Compound	Space group	Case	Method	Remark	Result
w-aluminum nitride	-	Al interstitial, net spin 1 μB at charge +2 and 0 μB at charge +1	HSE06	one charge is never the lowest (negative U); such values missed their lab check	relaxation energy in charge state +2, from the equilibrium geometry of charge state +1 1.29 eV; electron–phonon coupling strength (Huang–Rhys factor) in charge state +2, from the geometry of charge state +1 38; effective vibrational energy ħΩ of the charge +2 state along the +2/+1 configuration coordinate 31 meV; relaxation energy in charge state +1, from the equilibrium geometry of charge state +2 1.27 eV; electron–phonon coupling strength (Huang–Rhys factor) in charge state +1, from the geometry of charge state +2 38; effective vibrational energy ħΩ of the charge +1 state along the +2/+1 configuration coordinate 30 meV
monoclinic hafnium oxide	-	O vacancy defect next to Ba substituting for Hf, on the O site with 3 Hf neighbours at a mean 2.08 Å, net spin 0 μB at charge +2 and 1 μB at charge +1	DD-r2SCAN	one charge is never the lowest (negative U); such values missed their lab check	relaxation energy in charge state +1, from the equilibrium geometry of charge state +2 4.55 eV
diamond cubic silicon	-	N interstitial next to a substitutional Ge atom, net spin 1 μB at charge 0 and 0 μB at charge -1, in a metastable form at charge -1	HISS	such values missed their lab check	relaxation energy in charge state 0, from the equilibrium geometry of charge state -1 0.30 eV; electron–phonon coupling strength (Huang–Rhys factor) in charge state 0, from the geometry of charge state -1 14; effective vibrational energy ħΩ of the charge 0 state along the 0/-1 configuration coordinate 21 meV; relaxation energy in charge state -1, from the equilibrium geometry of charge state 0 0.17 eV; electron–phonon coupling strength (Huang–Rhys factor) in charge state -1, from the geometry of charge state 0 9.8; effective vibrational energy ħΩ of the charge -1 state along the 0/-1 configuration coordinate 17 meV
monoclinic zirconia	-	Pt substituting for Zr, net spin 0 μB at charge -2 and 1 μB at charge -3	DD-r2SCAN	one charge is never the lowest (negative U); such values missed their lab check	relaxation energy in charge state -2, from the equilibrium geometry of charge state -3 1.67 eV; electron–phonon coupling strength (Huang–Rhys factor) in charge state -2, from the geometry of charge state -3 32; effective vibrational energy ħΩ of the charge -2 state along the -2/-3 configuration coordinate 49 meV; effective vibrational energy ħΩ of the charge -3 state along the -2/-3 configuration coordinate 39 meV
sphalerite-type cadmium telluride	-	Pb substituting for Cd, net spin 1 μB at charge +1 and 0 μB at charge 0	DD-r2SCAN	such values missed their lab check	relaxation energy in charge state +1, from the equilibrium geometry of charge state 0 0.20 eV; electron–phonon coupling strength (Huang–Rhys factor) in charge state +1, from the geometry of charge state 0 16; effective vibrational energy ħΩ of the charge +1 state along the +1/0 configuration coordinate 12 meV; relaxation energy in charge state 0, from the equilibrium geometry of charge state +1 0.23 eV; electron–phonon coupling strength (Huang–Rhys factor) in charge state 0, from the geometry of charge state +1 17; effective vibrational energy ħΩ of the charge 0 state along the +1/0 configuration coordinate 12 meV
rutile GeO2	P42/mnm	Fe on Ge's site, net spin 4 μB at charge 0 and 5 μB at charge -1, in a metastable form at charge 0	DD-r2SCAN	such values missed their lab check	relaxation energy in charge state 0, from the equilibrium geometry of charge state -1 0.93 eV; electron–phonon coupling strength (Huang–Rhys factor) in charge state 0, from the geometry of charge state -1 14; effective vibrational energy ħΩ of the charge 0 state along the 0/-1 configuration coordinate 60 meV; relaxation energy in charge state -1, from the equilibrium geometry of charge state 0 1.13 eV; electron–phonon coupling strength (Huang–Rhys factor) in charge state -1, from the geometry of charge state 0 16; effective vibrational energy ħΩ of the charge -1 state along the 0/-1 configuration coordinate 65 meV
zinc blende ZnSe	-	Se vacancy defect, net spin 0 μB at charge +2 and 1 μB at charge +1	HISS	one charge is never the lowest (negative U); from an extrapolated curve; such values missed their lab check	relaxation energy in charge state +1, from the equilibrium geometry of charge state +2 0.77 eV
zinc-blende ZnS	F-43m	N on S's site, net spin 0 μB at charge +1 and 1 μB at charge 0	HSE06	it has rearranged away from the named sites; such values missed their lab check	relaxation energy in charge state 0, from the equilibrium geometry of charge state +1 3.25 eV